DFT results

| Formula | Symmetry | Case | Theory | Remark | Calculated Eg [eV] | lab value |
|---|---|---|---|---|---|---|
| ordered CdSe0.125Te0.875 | Pmm2 | - | r²SCAN | - | 1.0 | - |
| CrP4V3 | Pm | +2% (001) biaxial strain | HSE06 | - | 0.0 | - |
| Ca6LiN3Na2Se3 | C2/m | -1.5% (100) biaxial strain | HSE06 | - | 1.7 | - |
| ordered In0.25Al0.75As | Fmm2 | - | sX-LDA | - | 1.8 | - |
| FeS4Ti2 | F-43m | - | PBEsol | - | 0.0 | - |
| CsRbAgBi | Ama2 | - | DD-r2SCANH | - | 1.6 | - |
| C32H22CuN8O4S4 | P1 | under 2 GPa pressure | HSE06+D3(BJ) | doubtful: the cell isn't fully relaxed | 1.7 | - |
| Cs3GaO6Tl2 | C2/m | -0.75% (010) biaxial strain | PBEsol | - | 1.2 | - |
| MnPt2Se6 | C2/m | alternating spin-up and spin-down (010) planes | rev-vdW-DF2 | - | 0.0 | - |
| Ga3MnY2Zn4 | P-4m2 | - | HISS | - | 0.0 | - |
| TiCoGe | P-62m | at 2.5 GPa | PBEsol+DMFT | - | 0.0 | - |
| HfFe5 | F-43m | - | PBEsol+DMFT | - | 0.0 | - |
| Ge6Se5Te | C2/m | uniaxial ε_[010] = +1%, ε⊥ = 0 | GW (G0W0 from r2SCAN) | doubtful: the gap is so narrow that the bands may be crossed or inverted | 0.1 | - |
| Nb2P3 | C2/m | - | HSE06 | - | 0.0 | - |
| K2Pt4S5Se | Cm | - | PBEsol | - | 1.0 | - |
| wurtzite-kesterite Cu2S4SiZn | - | -4.5% (001) biaxial strain | HSE06 | - | 3.0 | unstrained Cu2S4SiZn (orthorhombic, wurtzite-derived, Pmn21): band gap = 2.94 eV |